bare W(100), one impact of a neutral 25 eV He atom, incident along the normal, on a line that passes 1.46 Å from W at the top and 1.59 Å from W at the top, slab at 0 K, depths below the host's highest atom, negative above it by r2SCAN molecular dynamics (remark: one trajectory, not a mean) => kinetic energy (KE) of the substrate atoms at a simulation time of 97.1 fs 3.73 eV, kinetic energy (KE) of the substrate atoms at a simulation time of 142.6 fs 5.76 eV, kinetic energy (KE) of the substrate atoms at a simulation time of 226.6 fs 4.80 eV
bare Si(100) p(2x2) slab with tilted dimers, one impact of a neutral 15 eV Ar atom, incident along the normal, aimed at a point 0.1 Å from the middle of the widest gap between the top atoms, on a line that passes 2.00 Å from Si 1.4 Å below the top and 0.10 Å from Si 2.7 Å below the top, slab at 0 K, depths below the host's highest atom, negative above it by r2SCAN molecular dynamics (remark: one trajectory, not a mean) => kinetic energy (KE) of the substrate atoms at a simulation time of 87.7 fs 6.57 eV, kinetic energy (KE) of the substrate atoms at a simulation time of 212.7 fs 4.91 eV, kinetic energy (KE) of the substrate atoms at a simulation time of 338.7 fs 3.19 eV, kinetic energy (KE) of the substrate atoms at a simulation time of 464.7 fs 2.67 eV, kinetic energy (KE) of the substrate atoms at a simulation time of 587.7 fs 3.10 eV, kinetic energy (KE) of the substrate atoms at a simulation time of 629.7 fs 4.16 eV
clean Pt(111), one impact of a neutral 4 eV Xe atom, incidence angle 45° from the surface normal, impact parameters 1.17 and 1.94 Å to two top-layer Pt atoms, slab at 0 K, depth measured from the topmost host atom, positive inward by r2SCAN molecular dynamics (remark: one trajectory, not a mean) => kinetic energy (KE) of the substrate atoms at a simulation time of 1.3 fs 0.00 eV, kinetic energy (KE) of the substrate atoms at a simulation time of 27.2 fs 0.00 eV, kinetic energy (KE) of the substrate atoms at a simulation time of 53.6 fs 0.00 eV, kinetic energy (KE) of the substrate atoms at a simulation time of 80.2 fs 0.00 eV, kinetic energy (KE) of the substrate atoms at a simulation time of 107.7 fs 0.02 eV, kinetic energy (KE) of the substrate atoms at a simulation time of 137.3 fs 0.21 eV